First-principles data

| compound | system | theory | remark | transition-state energy relative to the separated reactants [eV] | activation barrier from the adsorbed state [eV] | ΔETS, inhibited minus uninhibited surface, each at its best site [eV] | ΔE, separated reactants → adsorbed products [eV] | ΔEr for non-interacting reactants going to non-interacting products [eV] |
|---|---|---|---|---|---|---|---|---|
| amorphous SiO2 with 4.1 OH per nm² | reaction O-H* + Hf(MeCp)2Me(OMe) → O-Hf(MeCp)2(OMe)* + CH4 (Hf(MeCp)2Me(OMe) = methoxo(methyl)bis(methylcyclopentadienyl)hafnium) at a full inhibitor layer of bis(dimethylamino)dimethylsilane (bound by SiMe2(NMe2)2 + H* → SiC4H12N* + C2H7N; 2.1 per nm²), 1.45 nm² cell | r2SCAN+rVV10 | not checked against measurements; one patch of a glass that a learned potential made; the slab has a lower form | 0.60 | 1.52 | 1.33 | -0.26 | -1.00 |